Simulation summary

DFT (r2SCAN) gives Au6Ge2Sb (C2/m) a formation energy of 0.07 eV per atom.
DFT (r2SCAN) gives ScVO4 (P2/c) a formation energy of -3.08 eV per atom.
DFT (r2SCAN) gives Hf2VFeAl2 (Amm2) a formation energy of -0.34 eV per atom.
DFT (r2SCAN) predicts that CaIr2Ge2 (P4/nmm) has a formation energy of -0.69 eV per atom.
r²SCAN+rVV10 gives Hg3PuS2Cl6 (C2/m) a formation energy of -1.17 eV per atom.
DFT (r2SCAN) gives Nb10Ga3Sn3 (Fmm2) a formation energy of -0.33 eV per atom.
r²SCAN+rVV10 gives C8H10Cl3PTi (P-1) a formation energy of -0.40 eV per atom.
DFT (r2SCAN) gives Ni2BiS (I-42d) a formation energy of -0.20 eV per atom.
DFT (r2SCAN) gives La2YCu (P4mm) a formation energy of -0.07 eV per atom.
r²SCAN+U predicts that Li3FeAl2O6 (C2/m) has a formation energy of -2.65 eV per atom.
r²SCAN+rVV10 gives C16H21NOTi (P-1) a formation energy of -0.12 eV per atom.
r²SCAN+U gives CoMn2SiO4 (Cm) a formation energy of -1.84 eV per atom.
DFT (r2SCAN) predicts that K2(PF6)Br (C2/m) has a formation energy of -2.79 eV per atom.
DFT (r2SCAN) predicts that Zr3Cu4Ge2 (P-62m) has a formation energy of -0.53 eV per atom.
DFT (r2SCAN) predicts that LaRu2GeSi (I4mm) has a formation energy of -0.84 eV per atom.
DFT (r2SCAN) predicts that NbNi3Ga2 (P4/mmm) has a formation energy of -0.32 eV per atom.